Computed values

Cu₂CdGeS₂Se₂ in C2 by MS-PBEl (remark: doubtful: it includes the strain energy of another functional's geometry) -> formation energy -0.30 eV atom⁻¹
stannite Cu2ZnGeS4 in I-42m by r²SCAN -> formation energy -0.58 eV atom⁻¹
GaAl₂B₂As₅ in R3m by DFT-LDA (remark: doubtful: it includes the strain energy of another functional's geometry) -> formation energy -0.08 eV atom⁻¹
Ag₂GeS₂Se in Cmc2₁ by HSE -> formation energy -0.31 eV atom⁻¹
Fr₂LuInI₆ in Fm-3m by r2SCAN+D3(BJ)-ATM -> formation energy -1.64 eV atom⁻¹
AgBSSe in I2₁2₁2₁ by GGA-PBEsol -> formation energy -0.18 eV atom⁻¹
PbSbO₂Br in Cmcm by MACE-MPA-0 (machine-learned potential) -> formation energy -1.40 eV atom⁻¹
Ti2RhAl3 in P3m1 by rSCAN -> formation energy -0.34 eV atom⁻¹
NiCuAl in Imm2 by GGA-PBEsol -> formation energy -0.36 eV atom⁻¹
Ca₆SeTe₃S₂ in C2 by r²SCAN -> formation energy -2.12 eV atom⁻¹
NaIn₂GaBr₄ in P2/m by r²SCAN -> formation energy -1.01 eV atom⁻¹
BaIrZnIn in R3m by MS-B86bl (remark: doubtful: it includes the strain energy of another functional's geometry) -> formation energy -0.24 eV atom⁻¹
KRhSe₂ in R-3m by GGA-PBEsol -> formation energy -0.73 eV atom⁻¹
CsMg₄As₃ in P4/mmm by GGA-PBEsol -> formation energy -0.65 eV atom⁻¹
MgYPd₄ in F-43m by r²SCAN -> formation energy -0.71 eV atom⁻¹
AgCuTl₂S₄ in I-4 by GGA-PBEsol -> formation energy -0.21 eV atom⁻¹
Zn₃PBrI₂ in Pm by r²SCAN -> formation energy -0.72 eV atom⁻¹
ordered Mg₀.₇₅Hg₀.₂₅O in P3m1 by rMS-RPBEl -> formation energy -1.84 eV atom⁻¹
Sc₂Au₃In₂ in R-3m by MACE-MPA-0 (machine-learned potential) -> formation energy -0.55 eV atom⁻¹
KAgCl2 in R-3m by PBEsol+D3(BJ) (remark: doubtful: it relaxed to a cell whose proportions differ from the given one's by over 8%) -> formation energy -1.20 eV atom⁻¹
ordered Cd₀.₅Zn₀.₅Se in I-42d by GAM -> formation energy -0.54 eV atom⁻¹
Mg₂PtAg in Pmmm by r²SCAN -> formation energy -0.56 eV atom⁻¹
ordered In₀.₁₂₅Ga₀.₈₇₅P in R3m by r²SCAN -> formation energy -0.49 eV atom⁻¹
Sr₂CdO₂Br₂ in C2/m by MACE-MPA-0 (machine-learned potential) -> formation energy -2.20 eV atom⁻¹
InVO4 in I41/a by DFT-LDA -> formation energy -2.27 eV atom⁻¹
HgCd3S2Se2 in Pmm2 by GGA-PBEsol -> formation energy -0.50 eV atom⁻¹
ordered In₀.₂₅Al₀.₇₅As₀.₅Sb₀.₅ in R3m by GGA-PBEsol -> formation energy -0.20 eV atom⁻¹
WMoN in Imma by r2SCAN+SOC -> formation energy -0.22 eV atom⁻¹
CrSnO₄ in P2₁3 by GGA-PBEsol -> formation energy -1.68 eV atom⁻¹
PtAu₂Zn₃ in P4/mmm by DFT-LDA (remark: doubtful: it includes the strain energy of another functional's geometry) -> formation energy -0.32 eV atom⁻¹
BaMgCu in P4/nmm by r²SCAN -> formation energy -0.01 eV atom⁻¹
Rb2ZrBr6 in Fm-3m by r²SCAN -> formation energy -2.00 eV atom⁻¹